crystal	symmetry	case	measured	theory	remark	result
MnGaGe	P4/nmm	-	-	WC	-	calculated Eg 0.00 eV
SrMgAl₄	P6/mmm, #191	fixed SrMgGa₄ cell	-	r²SCAN	-	calculated Eg 0.00 eV
LaZnPN	R3m, #160	-	-	MACE-MPA-0 (machine-learned potential)	doubtful: it relaxed to a cell whose proportions differ from the given one's by over 8%	K0 51 GPa
ordered In₀.₂₅Al₀.₇₅Sb	I4̄2m, #121	-2% biaxial strain parallel to (100)	-	r²SCAN	-	atomic volume 30.1 Å^3/atom
phi-AgIn₂	-	-	-	optB88-vdW	-	heat of formation -0.02 eV atom⁻¹
Ta2O5	Cmmm	-1% biaxial strain in the (001) plane	Ta2O5 (phase not stated): band gap 4.0 eV (n-type)	DFT-LDA	-	calculated Eg 2.16 eV
α-WSnO₄	-	+0.5% biaxial strain parallel to (001)	unstrained WSnO4 (β, P213): optical gap 2.91 eV (powder, microcubes)	HSE	doubtful: two programs disagree under PBEsol	calculated direct band gap 2.456 eV
ordered CuGaSe₀.₅Te₁.₅	C2, #5	-3.6% biaxial strain parallel to (001)	-	HSE	-	maximum first-shell bond length around tellurium 2.627 Å; ε⊥ (normal to the (001) plane) 3.297 %
CaPtCuGe₂	I4̄m2, #119	-	-	HSE	-	density of electronic states g(E) within roughly 0.2 eV on either side of the Fermi level 0.359 states/eV per atom
Mo₂AuC	P6₃/mmc, #194	-	-	DFT-LDA	-	density of electronic states g(E) within roughly 0.2 eV on either side of the Fermi level 0.603 states/eV per atom
FePt₃B₂	Fmm2, #42	fixed FeNi₃B₂ cell	-	PET-OMat-S (machine-learned potential)	-	softest optical mode frequency at q = 0 (negative if unstable) -112.5 1/cm
KAlS₃	Cmc2₁, #36	-	-	GGA-PBEsol	doubtful	mean clamped-ion dielectric constant 13.68; n∞ (orientational average) 3.698
ordered CdS₀.₂₅Se₀.₅Te₀.₂₅	R3m, #160	+2% biaxial strain parallel to (101̄0)	-	r²SCAN	-	c-axis lattice parameter 43.70 Å; density 5.311 g/cm³; ⟨dNN⟩ 2.652 Å; minimum first-shell coordination distance d_min of Cd 2.558 Å; maximum first-shell bond length around cadmium 2.857 Å; ε⊥ (normal to the (101̄0) plane) -2.092 %
Sn₂BiSbS₅	R3m, #160	-	-	r2SCAN+rVV10	-	atomic volume 25.8 Å^3/atom
SrPt2SiAl	I-4m2	-	-	MACE-MPA-0 (machine-learned potential)	-	heat of formation -0.93 eV atom⁻¹
ordered Ba₀.₅Ca₀.₅AgAs₀.₅P₀.₅	C2/m, #12	-	-	r²SCAN	-	unit-cell parameter a 18.34 Å; b 4.480 Å; c-axis lattice parameter 7.766 Å; density 5.732 g/cm³; ⟨dNN⟩ 2.792 Å; angle between the a and c axes of the conventional cell 115.0 degrees
FeIr₇	Fm3̄m, #225	pressure: 10 GPa	-	HISS	not the ground state	magnetization M 0.65 Bohr magnetons per atom
Mg2TeSe	P4/nmm	2 + 2 superlattice	-	r²SCAN	-	calculated Eg 1.50 eV
AgCoPd₂As₂	P4̄m2, #115	-	-	HISS	-	density of electronic states g(E) within roughly 0.2 eV on either side of the Fermi level 0.377 states/eV per atom; spin polarisation near the Fermi level -9.20 %; largest local spin magnetic moment μ_spin 2.538 μB
ordered GeS₀.₄Se₀.₆	I4/mmm, #139	-	-	rev-vdW-DF2	-	softest optical mode frequency at q = 0 (negative if unstable) -118.6 1/cm
HfZrN₂Se	C2/m, #12	-	-	GGA-PBEsol	-	K0 164 GPa
Sr₂IrRuFe₂Pb₄	C222, #21	-	-	PET-OMat-S (machine-learned potential)	-	heat of formation 0.16 eV atom⁻¹
SrMg5Te6	C2/m	-	-	GGA-PBEsol	-	atomic volume 27.5 Å^3/atom
BaAlAs₂O₈	P3̄m1, #164	fixed BaAlP₂O₈ cell	-	HSE	-	density of electronic states g(E) within roughly 0.4 eV on either side of the Fermi level 0.400 states/eV per atom